First-principles data

When the band of the wag of CH2 bonded to C and S (mixed with the rock of CH3 bonded to C; one mode per cell) at the reacting site after the step EtSH → SEt* + H* (EtSH dissociates at a bond to H) on bare Mo(110) (1.1 nm² cell) is calculated with DFT (PBEsol) (remark: not checked against measurements; the product may have lower forms), the IR intensity per cell with the field normal to the surface is 7.0 km/mol.

We ran DFT-LDA on rock salt Al0.75Sc0.25N with Mg on 8.33% of the cation sites and Zr on 8.33% of the cation sites (stress-free, one quasi-random Al28Sc12Zr4Mg4N48 cell) (remark: the same calculation in r2SCAN+rVV10 missed its lab check) and found that its energy relative to the wurtzite-type (B4) structure is -34.6 meV per formula unit.

When cleavage through a sheet of La on Ir sites in the (111) plane of Ir (Fm-3m) (3.91 La per nm² or 1 per 4 primitive cells of the plane, neutral cell, cut between atomic planes 2.22 Å apart) is calculated with r2SCAN+rVV10 on r2SCAN geometries (remark: not checked against measurements; r2SCAN probably overstates the clean faces' magnetism), the change in unrelaxed cleavage energy per La atom with respect to the pristine crystal is -1.84 eV, the critical stress σc for rigid cleavage, estimated at the r²SCAN peak-stress opening is 32.7 GPa and the peak traction change Δσ_max/σ_max,0 relative to the pure crystal (estimated at the r²SCAN peak opening) is -27.4 %.

When the cleavage of the Ti-O bond in Ti(OSiH3)2(OH)-OSiH3 (a model cluster for Ti silicate) by aqueous H3PO4 (3 further explicit waters, etchant at 1 mol/L, an alternative to the lowest path found, a path on which the metal first binds the new group) is calculated with ωB97M-V/SMD//B3LYP-D4 (remark: this method missed its lab check; rough, as a constrained structure stands in for a saddle; the metal has fewer neighbors than in many solids, so may react far more easily than its film; the metal may hold too few waters; ωB97M-V's barriers on metals are below measured ones; forms with a further bridge, which can be much lower, were left out), the activation free energy at 25 °C (largest rise from the reactants or any earlier minimum) is 53.0 kJ mol⁻¹.

We ran r2SCAN+rVV10 on a-Ta2O5 with surface OH (rearranged structure) after OH → Br exchange at 0.8 sites/nm² (1.27 nm² cell) (remark: one patch of a glass that a learned potential made; the starting surface has a lower form) and found that its shift of the vacuum level from the unmodified surface, relative to the potential deep in the slab is 0.24 eV.

When gaseous Ru(C2H5)(acac)2I(CO) (acac: acetylacetonate) is calculated with ωB97X-D3(BJ), the dipole moment is 5.46 D.

When the reaction OH* + H2O2 → OOH* + H2O (surface group's replacement) on hydroxylated α-Al2O3(0001) with 15.3 bridging OH per nm² (1.37 nm² cell) is calculated with RPBE//r2SCAN+rVV10 (remark: not checked against measurements; a lower path may exist; the product isn't quite the equation's), the energy barrier relative to the adsorbed reactants is 2.82 eV, the barrier height measured from the separated reactants is 2.49 eV and the backward activation energy from the adsorbed product complex is 1.28 eV.

We ran ωB97M-V/C-PCM//B3LYP-D4 on the aqueous Si(GeH3)(OH)2-GeH3 + OH⁻ reaction (Si–Ge cleavage, SiGe cluster model) (6 further explicit waters, etchant at 1 mol/L, associative path) (remark: this method missed its lab check; the change with temperature is unreliable; ωB97M-V's barriers for Ge and SiGe are far above those from measured etch rates) and found that its lg(k/s⁻¹) per bond from Eyring theory at 80 °C and c(etchant) = 1 mol/L is 3.8.

We ran DFT (r2SCAN) on an O atom (bonded to 2 In and 1 Ga; to 2 In and 2 Ga without the defect; 2.33 Å from the defect) at an O vacancy (charge +2; the missing O was bonded to 1 In, 2 Ga and 1 Zn; nearest metals Ga at 1.9 Å, Zn at 2.2 Å, In at 2.3 Å, Ga at 2.4 Å and Ga at 3.5 Å) in amorphous In-Ga-Zn-O (In:Ga:Zn = 1:4:1) (remark: such values missed their lab check; a learned potential made the glass; includes a lasting rearrangement of the glass) and found that its ¹⁷O quadrupole coupling constant (C_Q) is 3.13 MHz and its quadrupole asymmetry parameter η is 0.86.

We ran r2SCAN+rVV10 on a surface O atom (bonded to H and Si, and to Al of the adsorbate; donating an H bond to N; 0.1 Å below the adsorbate-free surface's top heavy atom) beside intact adsorbed AlMe2(OiPr) on β-Si3N4(0001) with 6.0 OH and 6.0 NH per nm² (coverage 0.67 per nm²) (remark: the surface is metastable, as it has a lower form) and found that its bonded O–H distance is 1.05 Å, its bonded O–Si distance is 1.67 Å, its O–Al(ads) bond length is 1.91 Å and its d(H···N) of the donated H-bond is 1.52 Å.

We ran G0W0@r2SCAN + r2SCAN relaxation energies on the cobalt interstitial (Co_i) in hafnium zirconate (P21) (an ordered alloy) (remark: a lower state may be missing; less sure for a partly filled d or f shell; the host's gap may be too narrow; not converged with the cell's size; not checked against measurements) and found that its charge-state transition level (3+/2+) referenced to the VBM is 1.93 eV and its charge-state transition level (0/-) referenced to the VBM is 4.71 eV.

We ran ωB97M-V/SMD//B3LYP-D4 on the fourth transition state in the aqueous cleavage of the Si-N bond of SiF2-NH in the ring SiF2NH(SiH2NH)3 (a cluster model of silicon nitride) by water (3 further explicit waters, in pure water, associative path; at this point: Si-N breaks) and found that its WBI(Si–N_leaving) is 0.20, its IAO net charge q(Si) of the central atom is 1.94 e and its leaving-nitrogen IAO charge is -0.98 e.

When a Zn atom (bonded to 4 O; 3.93 Å from the defect) at interstitial H (charge +1; as a hydroxyl; nearest metals Ga at 2.3 Å, Zn at 2.6 Å, Zn at 2.6 Å, Ga at 3.0 Å and Zn at 3.3 Å) in amorphous Ga-Zn mixed oxide with a molar Ga-to-Zn ratio of 2:1 is calculated with DFT (r2SCAN) (remark: such values missed their lab check; a learned potential made the glass), the ⁶⁷Zn quadrupolar coupling constant C_Q is 24.2 MHz and the quadrupole asymmetry parameter η is 0.27.

We ran binary-encounter-Bethe (BEB) theory on G0W0 levels//ωB97X-D3(BJ) on gaseous SiH3(iPr) (name: isopropylsilane) (remark: not checked against measurements) and found that its total ionisation cross section σ_ion for 12 eV electrons is 0.164 Å², its total ionisation cross section σ_ion for 15 eV electrons is 1.62 Å², its total ionisation cross section σ_ion for 20 eV electrons is 4.91 Å², its total ionisation cross section σ_ion for 30 eV electrons is 9.55 Å², its total ionisation cross section σ_ion for 50 eV electrons is 12.9 Å² and its total ionisation cross section σ_ion for 70 eV electrons is 13.4 Å².

When a cadmium–vacancy defect pair (Cd_Ga–v_N) in wurtzite gallium mononitride (P63mc) (charge 0, atom: N with 3 Ga at 1.90 to 1.91 Å and 1 Cd at 2.24 Å, 2.2 Å from the defect) is calculated with PBEsol ΔSCF on r2SCAN geometries (remark: such values missed their lab check), the N 1s binding energy shift with respect to the pristine bulk is -0.62 eV.

When an N vacancy near the interface of SiO2 on Si3N4 (0.7 Å into the amorphous Si3N4 from interface 1) is calculated with HISS (remark: one site in one model; shallow levels aren't counted; the defect moves or rebonds away from this site), the equilibrium charge state for EF = E_VBM of a-Si3N4 is 1 e and the q at EF = E_CBM of amorphous Si3N4 is -1 e.

When an O atom (of a hydroxyl; neighbours Ga at 1.88 Å (which has 4 O), Zn at 2.17 Å (4 O); H at 0.972 Å; 0.97 Å from the defect) at interstitial H (charge +1; as a hydroxyl; nearest metals Ga at 2.4 Å, Zn at 2.7 Å, Zn at 2.9 Å, Zn at 2.9 Å and Ga at 3.1 Å) in low-density a-InGaZnO4 model with ρ = 5.24 g·cm⁻³ is calculated with LAK with a full core hole on r2SCAN geometries (remark: such values missed their lab check; a learned potential made the glass), the oxygen K-edge absorption threshold shift ΔE relative to the same atom in the absence of the defect is 1.58 eV and the O K-edge XAS centroid shift vs. the same atom in the defect-free structure is 0.49 eV.

We ran DFT (r2SCAN) on Li substituting for Ta in amorphous Cu50Ta50 (mean over sites) (remark: not checked against measurements; a learned potential made the glass; some hops end in hardly any well; only 1 site gave a value; sites were chosen for an easy hop of the host's atom) and found that its activation barrier for a jump into an adjacent vacant Ta site is 0.07 eV.

When an ordered monolayer of the phosphonic acid C11H23O3P (R-PO(OH)2 → RPO3H* + ½ H2, R = undec-10-enyl) on bare Cu(100) (3.94 molecules per nm², 1 per cell) is calculated with optB88-vdW on rev-vdW-DF2 geometries (remark: this kind of calculation missed its lab check; such changes were mostly too negative; noisy by about 0.05 eV), the work function difference (coated minus uncoated) is -1.07 eV.

When intact adsorbed TiCl4 on clean (-111)-oriented monoclinic ZrO2 surface (coverage 0.75 per nm²) is calculated with r2SCAN on r2SCAN+rVV10 geometries, the adsorption-induced vacuum level shift ΔE_vac (relative to the surface without adsorbate) is 0.52 eV.

We ran r2SCAN+rVV10//rev-vdW-DF2 on Co(CH2CHCH2)(CO)3* → Co(CO)3* + CH2CHCH2* on Co/Si-terminated CoSi(100) with 14.1 Si/nm² preadsorbed (1.56 nm² cell) (remark: the same calculation in rev-vdW-DF2 missed its lab check on clean surfaces' barriers; the surface itself rearranges; the barrier may be far too high, as the path may not begin at the reactant's lowest pose; the energy of spin polarization is rev-vdW-DF2's; DFT didn't follow the whole path; the slab's lower magnetic state isn't used) and found that its barrier height from the adsorbed reactant to the transition state is 1.17 eV.

When the reaction Si-O + NH3 → Si-NH2 + H-O of one molecule with one Si-O bond in non-crystalline Hf2Si2O5N2 (at one 1.6 Å bond picked as typical, with the attacked Si bonded to 2 O and 2 N, and the leaving O to 1 Si and 2 Hf at angles of 94° and 154° to the bond) is calculated with r2SCAN+rVV10 (remark: this method missed its lab check on reaction energies; a learned potential made the glass; other bonds change too; the search is unsure in glasses with a metal), the Gibbs free energy of reaction at 25 °C with each gas at 1 bar is 1.45 eV, the Gibbs free energy of reaction at 400 °C with each gas at 1 bar is 2.13 eV and the Gibbs free energy of reaction at 900 °C with each gas at 1 bar is 3.01 eV.

We ran r2SCAN+rVV10 on t-phase HfO2 (P42/nmc) doped with 6.25% Y (cation-site basis) and 3.12% H (anion-site basis) (stress-free, one quasi-random Hf30Y2O62H2 cell) (remark: this method missed its lab check) and found that its energy referenced to the polar Pca21 structure is 64.4 meV per formula unit.

When an As dangling bond backed by one each of Al, Ga and In, with an S atom added, near the interface of Al2O3 on As-terminated In0.5Ga0.5As(001) (0.8 Å into the In0.5Ga0.5As from interface 2, the lower As-terminated (001) face of In0.5Ga0.5As against Al2O3) is calculated with HISS (remark: one site in one model; shallow levels aren't counted; a lower structure may be missing; the passivant also bonds to other atoms; a nearby site is lower; a lower state of another sort isn't counted), the thermodynamically stable charge state for EF at the In0.5Ga0.5As valence band maximum is 0.00 e and the equilibrium charge state with EF at the conduction band edge of In0.5Ga0.5As is -1 e.

When an O atom (bonded to 2 In and 1 Ga; 3.33 Å from the defect) at an O vacancy holding one H (charge -1; as H on metal; the missing O was bonded to 1 In and 3 Ga; nearest metals In at 1.5 Å, Ga at 1.7 Å, Ga at 2.1 Å, Ga at 2.7 Å and Ga at 3.0 Å) in amorphous In-Ga mixed oxide with a molar In-to-Ga ratio of 1:1 is calculated with DFT (r2SCAN) (remark: not checked against measurements; a learned potential made the glass; metals trap two of the electrons, and in HSE06 such forms are almost never as stable as charge +1; includes a lasting rearrangement of the glass; without the cell's charged background, about 0.2 eV higher per unit of positive charge; with the core hole its sign may differ), the initial-state O 1s core-level shift (CLS) from the mean O binding energy in the defect-free film is 0.07 eV and the O 1s BE shift (initial state only, same atom, defective minus pristine) is -0.07 eV.

When subsurface interstitial O under the Co/Si-terminated CoSi2(110) surface (the most weakly bound atom of an adsorbed layer of 4.9 O atoms/nm² (4 per cell), with the others left on the surface, most stable site 2.15 to 4.3 Å deep) is calculated with r2SCAN+rVV10 on rescaled rev-vdW-DF2 geometries (remark: the same calculation in rev-vdW-DF2 missed its lab check on pure metals), the energy relative to the adsorbed state O* is 2.33 eV.

When Ni(CH3N(CH2)CH2CH2N(CH3)CH3)Cl2 on the Al termination of Ni2Al3(10-11) is calculated with rev-vdW-DF2 (remark: this method missed its lab check), the ΔE_form, energy zero set by solid Ni and CH4, NH3, HCl and H2 gases is 0.36 eV.

We ran rev-vdW-DF2 on the reaction Ru(C6H6)(tmm)* → Ru(cyclo[CCHCHCHCHCH])(tmm)* + H* on Ru(0001) precovered with 7.5 NH per nm² (1.59 nm² cell, tmm: trimethylenemethane) (remark: the layer has a lower arrangement that the search missed; the barrier may be too high, as the path starts above the reactants' lowest state) and found that its breaking C-H bond distance at the TS is 1.53 Å, its magnitude of the imaginary vibrational wavenumber at the saddle point, slab kept rigid is 719 cm⁻¹, its net atomic Bader charges summed over the adsorbate in the transition state is -0.37 e and its zero-point vibrational energy correction to the forward reaction barrier is -0.14 eV.

When interstitial O near the interface of amorphous HfO2 on amorphous Al2O3 (0.9 Å into the amorphous HfO2 from interface 1, bonded to 1 Hf + 1 O at charge +2, bonded to 2 Al + 1 Hf at charge -2, Fermi level at the VBM of amorphous HfO2, against O2 molecules) is calculated with HISS (remark: one site in one model; not converged with the cell's size; its depth differs with its charge; not checked against measurements), the E_f (q = -1) is 3.68 eV and the E_f (q = -2) is 5.29 eV.

When a C atom (in C2H6N; bonded to 3 H and N; one of 2 alike) of the adsorbed product of the step Ta(NMe2)5 → Ta(NMe2)4* + NMe2* on W(110) (clean surface) (coverage 0.88 per nm²) is calculated with PBEsol ΔSCF on r2SCAN+rVV10 geometries (remark: not checked against measurements; the product may have lower forms), the C 1s binding energy plus the adsorbate-free surface's work function, minus the 1s binding energy of C bonded to 3 H and N in gas-phase Ta(NMe2)5 is -0.23 eV.

When a short-circuited CoSi2(001)/Hf0.5Zr0.5O2(001)/CoSi2(001) capacitor with a ferroelectric Pca2_1 film and Si-terminated electrodes (8 cation planes thick, ordered alloy, fluorite-type CoSi2 strained to fit the film, abrupt single-domain model, polarization counted from cubic fluorite, with 1/2 N added for each outermost cation at its top interface) is calculated with RPBE on r2SCAN+rVV10 geometries (remark: not checked against measurements; the electrode is strained by up to 5.1%), the up-minus-down polarization difference in n-type SBH, averaged over both electrodes is -0.13 eV and the net energy change on reversing the polarization from down to up is 0.44 J m-2.

When aqueous-phase scission of the indium–nitrogen bond in InCl2(H2O)-NHIn(OH)2(H2O) (a molecular model for InN) by H3PO4 (3 further explicit waters, etchant at 1 mol/L, an alternative to the lowest path found, a path on which the metal first binds the new group) is calculated with LC-ωPBE-D3(BJ)/SMD//B3LYP-D4 (remark: this method missed its lab check; the metal has fewer neighbors than in many solids, so may react far more easily than its film; the metal may hold too few waters; ωB97M-V's barriers on metals are below measured ones; forms with a further bridge, which can be much lower, were left out), the activation free energy at 25 °C (largest rise from the reactants or any earlier minimum) is 76.3 kJ mol⁻¹.